Crystal	Space group	Case	Functional	Remark	Energy of formation [eV/atom]	lab value
ZrTi3VN5	I4mm, tetragonal	-	r2SCAN	doubtful: it includes the strain energy of another functional's geometry	-1.8	-
Al4PAs3	Cm, monoclinic	-	rSCAN	doubtful: it includes the strain energy of another functional's geometry	-0.7	-
β-Li3AsO4	-	-	PBE+D3(BJ)	doubtful: it includes the strain energy of another functional's geometry	-1.9	formation enthalpy = -1702.4 kJ/mol (298 K)
In3GaSe3S	Pm, monoclinic	atomically thin sheet, thickness 1 layer	PBEsol+D3(BJ)	doubtful: it includes the strain energy of another functional's geometry	-0.4	-
LaNi2P2	I4/mmm, tetragonal	-	PBE	-	-1.0	-
Hf4Zr2TiIrSi8	Pm, monoclinic	-	r2SCAN	-	-0.8	-
CeLaAl2Si2	Imm2	-	PET-OMat-S (machine-learned potential)	-	-0.6	-
SbSBr	Pnma	-	PBE+D4	doubtful: it includes the strain energy of another functional's geometry	-0.6	-
ScNbN2Br2	Pmm2, orthorhombic	atomically thin sheet, thickness 1 layer	LDA	doubtful: it includes the strain energy of another functional's geometry	-1.7	-
Cs2Tl2Cl3F3	R3m, rhombohedral	-	PBE	-	-1.8	-
NiCu	P-6m2, hexagonal	-	PET-OMat-S (machine-learned potential)	-	0.0	-
TaNbSe8	P422, tetragonal	-	r2SCAN+D3(BJ)-ATM	doubtful: it includes the strain energy of another functional's geometry	-0.6	-
Mo6MnFeAl4	I4mm, tetragonal	-	LDA	doubtful: it includes the strain energy of another functional's geometry	-0.1	-
InAlAsP	Pmn21, orthorhombic	-	PET-MAD-S 1.6+D3(BJ) (machine-learned potential)	-	-0.5	-
BaCu2O2	I41/amd	-	SevenNet-l3i5 (machine-learned potential)	-	-1.3	-
TaSi2C3	P3m1, trigonal	-	LDA	doubtful: it includes the strain energy of another functional's geometry	0.0	-
In4N3Br3	Cm	-	MACE-MPA-0 (machine-learned potential)	-	-0.1	-
Lu2ScTaO7	Ama2	-	PBEsol	-	-3.4	-
HfSnSe2Te2	Pm, monoclinic	-	PET-OMat-S (machine-learned potential)	doubtful: it includes the strain energy of another functional's geometry	-0.6	-
In3As2Sb	P3m1	-	PBE	doubtful: it includes the strain energy of another functional's geometry	-0.2	-
spinel CuRh2S4	Fd-3m, cubic	-	LDA	doubtful: it includes the strain energy of another functional's geometry	-0.6	-
GeSb2S2Te2	R3m, rhombohedral	atomically thin sheet, thickness 1 layer	PET-OMAD-S (machine-learned potential)	doubtful: it includes the strain energy of another functional's geometry	-0.1	-
Pt4O4SeS3	P3m1, trigonal	atomically thin sheet, thickness 1 layer	PBE	doubtful: it includes the strain energy of another functional's geometry	-0.3	-
Fe5Ni	Cmmm	-	MACE-MPA-0 (machine-learned potential)	-	0.0	-
NiCu2	Fm-3m, cubic	-	PBEsol	-	0.5	-
CdZnTe2	I-42d, tetragonal	-	PBEsol	-	-0.4	-
SnMgTiTe4	R3m	-	PET-OMat-S (machine-learned potential)	doubtful: it includes the strain energy of another functional's geometry	-0.5	-
Al3As2Bi	I-4m2, tetragonal	-	PET-OMAD-S (machine-learned potential)	-	-0.2	-
MgZnCdO3	Cm, monoclinic	-	r2SCAN	-	-1.9	-
Sn2SiGe3	Cm, monoclinic	-	PET-OMat-S (machine-learned potential)	-	0.1	-
Zn3CdO4	Pm-3m	-	r2SCAN	-	-1.4	-
WGe2	I4/mmm, tetragonal	-	PET-OMat-S (machine-learned potential)	-	0.1	-